{"compound": "BiScSe3", "space_group": "P21/m, monoclinic", "system": "(10-1) slab, top layer Se, then Se and Sc", "method": "r2SCAN+rVV10", "tensile surface stress averaged over directions [N/m]": 0.5}
{"compound": "LaNiCuSi2", "space_group": "P4/nmm, tetragonal", "system": "(100) slab, top layer LaNiCuSi2, then LaNiCuSi2", "method": "DFT-r2SCAN", "tensile surface stress averaged over directions [N/m]": 2.2}
{"compound": "α-quartz SiO2", "space_group": "P3221", "system": "Hf on Si's site next to interstitial O", "method": "PBE0", "binding energy (positive if they attract) (Hf_Si(0) + O_i(0) → Hf_Si–O_i(0)) [eV]": 0.32, "binding energy (positive if they attract) (Hf_Si(0) + O_i(-1) → Hf_Si–O_i(-1)) [eV]": 0.91, "binding energy (positive if they attract) (Hf_Si(0) + O_i(-2) → Hf_Si–O_i(-2)) [eV]": 1.12}
{"compound": "defect chalcopyrite zinc gallium telluride", "space_group": "I-4, tetragonal", "system": "antisite Te on the Zn sublattice", "method": "DD-RSH-CAM", "transition level above valence band (-1/-2) [eV]": 1.59, "transition level below conduction band (-1/-2) [eV]": 0.37}